crystal & system & method & result \\
\hline
c-BN & C atom occupying a B lattice site adjacent to the N vacancy, spin-1/2 defect with charge +1 in a roughly C_3v configuration & r2SCAN on HSE06 geometries & total net spin on boron atoms 0.32 electrons; total net spin on carbon atoms 0.56 electrons; total net spin on nitrogen atoms 0.12 electrons \\
diamond (C) & B at a substitutional site adjacent to Mg at a substitutional site, charge state +1, S = 1, approximately C_3v symmetry & DD-PBE0 on HSE06 geometries & total net spin on boron atoms 0.00 electrons; total net spin on carbon atoms 1.89 electrons; total net spin on magnesium atoms 0.12 electrons \\